{"compound": "GeSiO4", "space_group": "Cmmm", "system": "(100) surface, 9.2 Å film", "method": "LDA", "remark": "doubtful: it includes the strain energy of another functional's geometry", "surface energy γ [J/m^2]": 1.59}
{"compound": "In₃PAsSb", "space_group": "P3m1", "system": "(112̄0) slab, 6.5 Å thick film", "method": "GGA-PBE", "remark": "doubtful: it includes the strain energy of another functional's geometry", "surface energy γ [J/m^2]": 0.41}
{"compound": "Ti₂GeSi₃", "space_group": "C2", "system": "(1 0 0) slab, 4.2 Å thick film", "method": "GGA-PBE", "remark": "doubtful: it includes the strain energy of another functional's geometry", "surface energy γ [J/m^2]": 1.51}
{"compound": "Al₂In₃PAs₄", "space_group": "R3m", "system": "(112̄0) slab, 8.4 Å thick film", "method": "SCAN", "remark": "doubtful: it includes the strain energy of another functional's geometry", "surface energy γ [J/m^2]": 0.61}
{"compound": "Ga₂NbSc", "space_group": "P4/mmm", "system": "(1 1 0) slab, 10.2 Å thick film", "method": "GGA-PBEsol", "surface energy γ [J/m^2]": 1.39}
{"compound": "IrTiSi₂", "space_group": "P2₁/m", "system": "(0 0 1) slab, 12.0 Å thick film", "method": "PET-OMAD-S (machine-learned potential)", "surface energy γ [J/m^2]": 2.19}
{"compound": "PtNiZn2", "space_group": "Pmmm", "system": "(110) surface, 10.7 Å film", "method": "optB88-vdW", "remark": "doubtful: it includes the strain energy of another functional's geometry", "surface energy γ [J/m^2]": 1.42}
{"compound": "Zn₂Hg₃SeTe₄", "space_group": "R3m", "system": "(112̄0) slab, 4.4 Å thick film", "method": "MACE-MPA-0 (machine-learned potential)", "surface energy γ [J/m^2]": 0.07}
{"compound": "Ga₄CaBaP₄", "space_group": "P3̄m1", "system": "(112̄0) slab, 7.9 Å thick film", "method": "revPBE", "remark": "doubtful: it includes the strain energy of another functional's geometry", "surface energy γ [J/m^2]": 0.66}
{"compound": "Pb₂SSe", "space_group": "P4/mmm", "system": "(1 1 0) slab, 12.0 Å thick film", "method": "WC", "remark": "doubtful: it includes the strain energy of another functional's geometry", "surface energy γ [J/m^2]": 0.23}
{"compound": "high-temperature clinoenstatite (magnesium metasilicate)", "system": "(0 0 1) slab, 4.9 Å thick film", "method": "MACE-MPA-0 (machine-learned potential)", "surface energy γ [J/m^2]": 1.05}
{"compound": "magnesium germanium nitride", "space_group": "P3m1", "system": "(112̄0) slab, 8.0 Å thick film", "method": "PBEsol+D3", "surface energy γ [J/m^2]": 1.55}